Crystal  Space group  Case  Theory  Remark  Energy per atom referenced to the R3-ordered phase with 42% unlike pairs [meV atom⁻¹]
ScIn2AlO6  R3  ordered R3 structure with 46% unlike-atom pairs  LAK  doubtful: it includes the strain energy of another functional's geometry  0.259